First-principles data

| Compound | Case | Method | Remark | κ_Eck at 100 °C for the highest-lying TS | κ_Eck at 200 °C for the highest-lying TS | κ_Eck at 300 °C for the highest-lying TS | κ_Eck at 400 °C for the highest-lying TS |
|---|---|---|---|---|---|---|---|
| gas-phase reaction Al(CH3CH(CH3)O)(CH3)2 + SiF(OSiH3)3 → Al(CH3CH(CH3)O)(CH3)F + Si(CH3)(OSiH3)3 | second reactant: a molecular model of a fluoride; surface modeled: silica | ωB97M-V//ωB97X-D3(BJ) | - | 1 | 1 | 1 | 1 |
| the gas-phase ligand exchange Ti(CH3)2CpCl + Al(CH3)3 → Ti(CH3)3Cp + Al(CH3)2Cl | - | ωB97M-V//ωB97X-D3(BJ) | - | 1 | 1 | 1 | 1 |
| protolytic elimination of HCl from Ti(CH3)(NH2)Cl2 + NH3 to form Ti(CH3)(NH2)2Cl in the gas phase | - | ωB97M-V//ωB97X-D3(BJ) | - | 1 | 1 | 1 | 1 |
| vapor-phase ligand metathesis of WH3(O)F with SiH4 giving WH4(O) and SiH3F | - | ωB97M-V//ωB97X-D3(BJ) (ωB97X-V for some structures) | - | 1 | 1 | 1 | 1 |
| gas-phase ligand exchange Rh(EtCp)(chd) + Al(CH3)3 → Rh(CH3)(chd) + Al(EtCp)(CH3)2 | chd: 1,3-cyclohexadiene | ωB97M-V//ωB97X-D3(BJ) | - | 1 | 1 | 1 | 1 |
| protonolysis reaction RuCl4 + (CH3)3CNH2 → Ru((CH3)3CNH)Cl3 + HCl in the gas phase | - | ωB97M-V//ωB97X-D3(BJ) | - | 1.1 | 1.1 | 1.1 | 1 |
| the gas-phase protolysis Ru(C2H5)Cp(CO)2 + HBr → Ru(C2H5)Br(CO)2 + CpH | - | ωB97M-V//ωB97X-D3(BJ) | - | 1 | 1 | 1 | 1 |
| protolytic elimination of HF from RuO(OH)2F2 + H2O to form RuO(OH)3F in the gas phase | - | ωB97M-V//ωB97X-D3(BJ) | - | 1.3 | 1.2 | 1.1 | 1.1 |
| protolytic elimination of HCl from BCl2F + HF to form BClF2 in the gas phase | - | ωB97M-V//ωB97X-D3(BJ) | - | 1.8 | 1.4 | 1.3 | 1.2 |
| gas-phase oxidative addition Rh(C2H4)2(acac) + CH3OH → RhH(C2H4)2(CH3O)(acac), acac = pentane-2,4-dionate | acac: acetylacetonate | ωB97M-V//ωB97X-D3(BJ) | - | 2.7 | 1.8 | 1.5 | 1.3 |
| vapor-phase ligand metathesis of Mo(CH3)F5 with Al(CH3)3 giving Mo(CH3)2F4 and Al(CH3)2F | - | ωB97M-V//ωB97X-D3(BJ) (ωB97X-V for some structures) | - | 1 | 1 | 1 | 1 |
| the gas-phase protolysis WO(NH2)3Cl + NH3 → WO(NH2)4 + HCl | - | ωB97M-V//ωB97X-D3(BJ) | - | 1 | 1 | 1 | 1 |
| reaction of Mo(N(CH3)2)4 with Al(CH3)3 in the gas phase to give Mo(N(CH3)2)3(CH3) and Al(N(CH3)2)(CH3)2 | - | ωB97M-V//ωB97X-D3(BJ) | - | 1 | 1 | 1 | 1 |
| gas-phase protolysis Mo(CH2CHCH2)Cp(CO)2 + CH3CH(CH3)OH → Mo(CH3CH(CH3)O)Cp(CO)2 + CH3CHCH2 | - | ωB97M-V//ωB97X-D3(BJ) | - | 3.3 | 2 | 1.6 | 1.4 |
| vapor-phase ligand metathesis of GaH(C2H5)2 with SiH4 giving GaH2(C2H5) and SiH3CH2CH3 | - | ωB97M-V//ωB97X-D3(BJ) | - | 1.1 | 1.1 | 1 | 1 |
| gas-phase ligand exchange InF3 + Si(CH3)3(N(CH3)2) → In(N(CH3)2)F2 + SiF(CH3)3 | - | ωB97M-V//ωB97X-D3(BJ) | - | 1 | 1 | 1 | 1 |
| vapor-phase ligand metathesis of MoHF5 with SiH4 giving MoH2F4 and SiH3F | - | ωB97M-V//ωB97X-D3(BJ) | - | 1 | 1 | 1 | 1 |
| gas-phase reaction Ru(cyclo[CHCHCHCHN])(EtCp) + Si(NH2)4 → Ru(cyclo[CHCHCHCHN])(NHSi(NH2)3) + EtCpH | second reactant: a molecular model of an amino group; surface modeled: silicon nitride; EtCpH: 1-ethylcyclopentadiene | ωB97M-V//ωB97X-D3(BJ) | another of the model's groups binds in the highest saddle, which may lie too low | 1 | 1 | 1 | 1 |
| the gas-phase insertion MoHCp(CO)3 + SiH2 → Mo(SiH3)Cp(CO)3 | - | ωB97M-V//ωB97X-D3(BJ) | - | 1 | 1 | 1 | 1 |
| protolytic elimination of HCl from SiHClF2 + HF to form SiHF3 in the gas phase | - | ωB97M-V//ωB97X-D3(BJ) | - | 1.1 | 1 | 1 | 1 |
| ligand-exchange reaction Mo(CH2CHCH2)4(g) + SiH3N(CH3)2(g) → Mo(CH2CHCH2)3(N(CH3)2)(g) + SiH3CH2CHCH2(g) | - | ωB97M-V//ωB97X-D3(BJ) | - | 1 | 1 | 1 | 1 |
| protonolysis reaction Al(CH3)2Cl + CH3C(O)OH → Al(CH3C(O)O)(CH3)2 + HCl in the gas phase | - | ωB97M-V//ωB97X-D3(BJ) | - | 1 | 1 | 1 | 1 |
| gas-phase reaction MoO2(acac)2 + SiH(NH2)3 → MoH(O)2(acac) + Si(NH2)3(OC(CH3)(CHC(O)(CH3))) | second reactant: a molecular model of a hydride on nitride; surface modeled: silicon nitride; acac: acetylacetonate | ωB97M-V//ωB97X-D3(BJ) (ωB97X-V for some structures) | - | 1 | 1 | 1 | 1 |
| oxidative addition reaction Mo(CO)5 + H2S → MoH(SH)(CO)5 in the gas phase | - | ωB97M-V//ωB97X-D3(BJ) | - | 1 | 1 | 1 | 1 |